Calculated properties

## product complex of the gas-phase reaction Si(OCH3)3(CH2CH2CH3) + Si(OH)2(OSiH3)2 → Si(OCH3)2(CH2CH2CH3)(OSi(OH)(OSiH3)2) + CH3OH, singlet; second reactant: a molecular model of a geminal silanol; surface modeled: silica
PBE0-D3(BJ)//ωB97X-D3(BJ) results
remark: not checked against measurements
298 K enthalpy referenced to the isolated reactants: -76.5 kJ mol⁻¹

## intermediate in the gas-phase exchange of ligands between Rh(CH2CHCH2)3 and Al(C2H5)3 to give Rh(CH2CHCH2)2(C2H5) and Al(CH2CHCH2)(C2H5)2, singlet spin state, old bonds retained alongside the new
r²SCAN-D4//ωB97X-D3(BJ) results
remark: not checked against measurements
298 K enthalpy referenced to the isolated reactants: -7.1 kJ mol⁻¹

## reaction intermediate along the gas-phase insertion pathway from SiHCl3 and SiH2 to SiH3SiCl3, singlet spin state, old bonds retained alongside the new
r²SCAN-D4//ωB97X-D3(BJ) results
remark: not checked against measurements
298 K enthalpy referenced to the isolated reactants: -101.6 kJ mol⁻¹

## prereaction complex for gas-phase formation of MoO(HCOO)Cl3 and HCl from MoOCl4 and HCOOH by protonolysis, spin multiplicity 1
r²SCAN-D4//ωB97X-D3(BJ) results
remark: not checked against measurements
298 K enthalpy referenced to the isolated reactants: -61.6 kJ mol⁻¹

## reactant complex of the gas-phase ligand exchange WH2Cp2 + AlH3 → WH3Cp + AlH2Cp, spin multiplicity 1
r²SCAN-D4//ωB97X-D3(BJ) results
remark: not checked against measurements; strong spin-orbit coupling is left out
298 K enthalpy referenced to the isolated reactants: -94.2 kJ mol⁻¹

## the product complex of the gas-phase ligand exchange Pt(MeCp)(CH3)3 + AlH(CH3)2 → PtH(MeCp)(CH3)2 + Al(CH3)3, singlet
PBE0-D3(BJ)//ωB97X-D3(BJ) results
remark: not checked against measurements
298 K enthalpy referenced to the isolated reactants: -105.2 kJ mol⁻¹

## prereaction complex for gas-phase formation of Mo(CH3O)Cl3 and HCl from MoCl4 and CH3OH by protonolysis, triplet spin state
PBE0-D3(BJ)//ωB97X-D3(BJ) results
remark: not checked against measurements
298 K enthalpy referenced to the isolated reactants: -70.5 kJ mol⁻¹

## post-reactive complex for PtCl2(CO)2 + BH3 → PtHCl(CO)2 + BH2Cl (ligand exchange, gas phase), spin multiplicity 1
PBE0-D3(BJ)//ωB97X-D3(BJ) results
remark: not checked against measurements
298 K enthalpy referenced to the isolated reactants: -113.6 kJ mol⁻¹

## reactant complex of the gas-phase ligand exchange Nb((CH3)3CN)(N(CH3)2)3 + AlH3 → NbH((CH3)3CN)(N(CH3)2)2 + AlH2(N(CH3)2), spin multiplicity 1
PBE0-D3(BJ)//ωB97X-D3(BJ) results
remark: not checked against measurements
298 K enthalpy referenced to the isolated reactants: -161.2 kJ mol⁻¹

## reactant-side complex (gas-phase oxidative addition, Ni(PF3)3 + HI → NiHI(PF3)3), spin multiplicity 1
PW6B95-D3(BJ)//ωB97X-D3(BJ) (ωB97X-V for some structures) results
remark: not checked against measurements
298 K enthalpy referenced to the isolated reactants: -56.5 kJ mol⁻¹

## the reactant complex of the gas-phase oxidative addition Rh(CH2CHCH2)(CO) + H2O → RhH(CH2CHCH2)(OH)(CO), singlet
ωB97M-V//ωB97X-D3(BJ) results
remark: not checked against measurements
298 K enthalpy referenced to the isolated reactants: -65.8 kJ mol⁻¹

## reactant complex of the gas-phase abstraction Ir(acac)(cod) + H → Ir(cyclo[CH2CH2CHCHCH2CHCHCH])(acac) + H2, doublet; acac: acetylacetonate, cod: 1,5-cyclooctadiene
ωB97M-V//ωB97X-D3(BJ) results
remark: not checked against measurements
298 K enthalpy referenced to the isolated reactants: -130.1 kJ mol⁻¹

## reactant complex of the gas-phase ligand exchange TiCpCl3 + Al(CH3)3 → Ti(CH3)CpCl2 + Al(CH3)2Cl, spin multiplicity 1
PW6B95-D3(BJ)//ωB97X-D3(BJ) results
remark: not checked against measurements
298 K enthalpy referenced to the isolated reactants: -41.2 kJ mol⁻¹

## reactant complex of the gas-phase reaction MoCp2 + SiH3OH → MoH(OSiH3)Cp2, triplet; second reactant: a molecular model of a lone silanol, in its smallest model; surface modeled: silica
PW6B95-D3(BJ)//ωB97X-D3(BJ) results
remark: not checked against measurements
298 K enthalpy referenced to the isolated reactants: -26.8 kJ mol⁻¹

## pre-reaction adduct of HfCl4 with the NHSiH2NHSiH2 ring en route to Hf(NHSiH2NHSiH2Cl)Cl3 in the gas phase, singlet; second reactant: a molecular model of a silazane ring of two Si; surface modeled: silicon nitride
ωB97M-V//ωB97X-D3(BJ) results
remark: not checked against measurements; a structure keeps a stray imaginary mode
298 K enthalpy referenced to the isolated reactants: -90.7 kJ mol⁻¹

## reactant complex of the gas-phase oxidative addition Ir(Me-amd)(CO) + NH3 → IrH(Me-amd)(NH2)(CO), singlet; Me-amd: N,N'-dimethylacetamidinate
r²SCAN-D4//ωB97X-D3(BJ) results
remark: not checked against measurements
298 K enthalpy referenced to the isolated reactants: -163.6 kJ mol⁻¹